DFT results

When NbW [Cmmm] is calculated with GGA-PBEsol, the electron-phonon coupling strength λ is 0.273 and the mean free path le of conduction electrons at 300 K is 16.30 nm.

When MoZn7 [Fm-3m] is calculated with GGA-PBEsol, the room-temperature resistivity is 17.7 μΩ·cm.

When Cd2AlPO2 [Cmc21] is calculated with r²SCAN (remark: doubtful), the static k value is 11.6.

When CsLiZrBr4Cl2 [C2] is calculated with PET-MAD-S 1.6 (machine-learned potential), the K0 is 12 GPa.

We ran r2SCAN+rVV10 on GeTe2 [P-3m1] and found that its lowest ω_opt(Γ) (< 0 if imaginary) is 108.3 1/cm.

When Ga2IClBr4 [P1] is calculated with HSE06+D3(BJ), the formation energy from the elements is -1.06 eV atom⁻¹.

When ScInN2 [I41/amd] is calculated with GGA-PBEsol (remark: without LO-TO splitting), the highest phonon wavenumber at q = 0 (without LO–TO splitting) is 506 1/cm.

When MoNb2W3 [P4/mmm] is calculated with PET-MAD-S 1.6 (machine-learned potential), the K0 is 178 GPa.

We ran RS-DDH on KRbMgZn2Se4 [Cm] and found that its calculated VBM–CBM gap is 3.40 eV.

We ran GGA-PBEsol on PdAg3 [I4/mmm] and found that its ρλ along the c-axis is 9.447 10⁻¹⁶ Ω m² and its relative total energy (Pm-3m phase taken as zero) is 0.74 meV/atom.

When GaBP2 [P-4m2] is calculated with PBE0, the calculated VBM–CBM gap is 1.72 eV.

When SrRhSn [P4/nmm] (ε = +3% along [110], all other strain components zero) is calculated with HSE, the density of states within about 0.2 eV of the Fermi energy is 0.670 states/eV per atom, the strain-induced change in total energy is 8.536 meV/atom and the σ (uniaxial, tension positive) is 2.516 GPa.

We ran PET-MAD-S 1.6 (machine-learned potential) on BaScPd2Ga2 [P-3m1] and found that its formation energy from the elements is -0.82 eV atom⁻¹.

We ran r²SCAN on CsYSnCl6 [P312] ((0001) plane strained biaxially by -2.25%) and found that its out-of-plane strain ε⊥ for the (0001) orientation is 3.826 %.

We ran r2SCAN+D3(BJ) on HfSn4S6Se4 [P3m1] ((0001) plane strained biaxially by +1.5%) and found that its lowest ω_opt(Γ) (< 0 if imaginary) is 13.18 1/cm.

We ran GGA-PBEsol on SrVF6 [R-3m] and found that its V/N is 12.6 Å³ per atom.